Computed values

We ran r2SCAN on PbSnSTe (P4/mmm) and found that its formation energy from the elements is -0.35 eV/atom.
We ran PBEsol on NbAs (Fm3̄m) and found that its formation energy from the elements is -0.29 eV/atom.
When VPtS4 (P2/m) is calculated with rev-vdW-DF2, the formation energy from the elements is -0.65 eV/atom.
When B₄AsSb₃ (P4̄m2) is calculated with revPBE (remark: doubtful: it includes the strain energy of another functional's geometry), the formation energy from the elements is 0.30 eV/atom.